According to r2SCAN+rVV10, SiMe3(NEt2) adsorbed on bare TiN(100) (molecular adsorbate, areal density 0.86 nm⁻²) has a shortest H_ads–Ti_surf bond distance of 2.37 Å, a largest Si-N bond length change, adsorbed minus free molecule of 0.027 Å and a largest C-N bond length change, adsorbed minus free molecule of 0.015 Å.